r2SCAN gives CuAgP4(100) [P-1] a surface energy per unit area of 0.4 J/m2.
r²SCAN+rVV10 gives ordered In0.5Ga0.5S(10-1) [P2/m] a surface energy per unit area of 0.6 J/m2.
r2SCAN gives HfTeO5(110) [C2/c] (remark: may be polar) a surface energy per unit area of 1.4 J/m2.
r2SCAN predicts that the (331) surface of Fe2TaGa [Fm-3m] has a surface energy per unit area of 2.4 J/m2.
r2SCAN gives Li2Cu5S5(0001) [P6_3/mmc] a surface energy per unit area of 0.1 J/m2.
r2SCAN predicts that Pb4La4Ti7O24(10-12) [P3] has a surface energy per unit area of 1.0 J/m2.
r2SCAN gives the (111) surface of Ac2Be2O5 [C2/c] a surface energy per unit area of 1.2 J/m2.
r²SCAN+rVV10 predicts that ordered Cs2Te1.5Se0.5S(1-10) [P1] has a surface energy per unit area of 0.3 J/m2.
r2SCAN predicts that the (211) surface of YB6 [Pm-3m] has a surface energy per unit area of 1.9 J/m2.
r2SCAN gives Zn5Ga12O2N14(100) [Pm] a surface energy per unit area of 1.6 J/m2.
r2SCAN predicts that the (110) surface of Mn2GeSi [P21] has a surface energy per unit area of 1.3 J/m2.
r2SCAN gives the (0001) surface of Ca2Mg2Cu3Zn12 [R-3m] a surface energy per unit area of 1.0 J/m2.